1. Nb₃VSi₂Sn₂ (space group P6̄m2, No. 187): HSEsol (remark: doubtful) D(E) averaged from about 0.4 eV below to about 0.4 eV above E_F 0.295 states/eV per atom
2. Cu₂CrSe₄ (space group Fmm2, No. 42): rev-vdW-DF2 (remark: doubtful: the gap is so narrow that the bands may be crossed or inverted) theoretical band gap E_g 0.1 eV
3. Zr₃TiTa₆Si₈ (space group P1, No. 1): MACE-MPA-0 (machine-learned potential) E_form -0.8 eV/atom
4. TaMoAsP (space group Imm2, No. 44), +0.75% uniaxial strain along [100]: r2SCAN D(E) averaged from about 0.2 eV below to about 0.2 eV above E_F 0.357 states/eV per atom, mean magnitude of the group velocity on the Fermi surface 5.065 10⁵ m/s, strain energy per atom 0.790 meV atom⁻¹, axial stress under uniaxial loading (tensile positive) 2.151 GPa
5. CoN (space group F4̄3m, No. 216), +2% biaxial strain in the (110) plane: r2SCAN theoretical band gap E_g 0.0 eV
6. RhIn₂ (space group Fm3̄m, No. 225): PET-OMat-S (machine-learned potential) Voigt–Reuss–Hill shear modulus 28.47 GPa, VRH Young's modulus 77.36 GPa, elastic modulus C11 128.9 GPa, elastic modulus C12 72.06 GPa, elastic modulus C44 28.50 GPa, Poisson's ratio (Hill) 0.358
7. Ru₂Co₅Ni (space group I4/mmm, No. 139): BEEF-vdW total magnetic moment per atom 1.4 μB/atom
8. GeHfO₃ (space group Pm3̄m, No. 221), at 6 GPa: r2SCAN theoretical band gap E_g 1.8 eV
9. CO₂ (space group P4₂/mnm, No. 136), at 2 GPa: LDA lowest ω_opt(Γ) (< 0 if imaginary) 143.1 cm-1
10. Ir₅CuAl₄ (space group P4/mmm, No. 123), -0.5% biaxial strain in the (001) plane: rMS-RPBEl D(E) averaged from about 0.2 eV below to about 0.2 eV above E_F 0.285 states/eV per atom
11. PtPdSi2 (space group P21/m): r2SCAN D(E) averaged from about 0.2 eV below to about 0.2 eV above E_F 0.229 states/eV per atom
12. BaSrCa2S8 (space group P422): HSE06 mean atomic volume 23 A^3/atom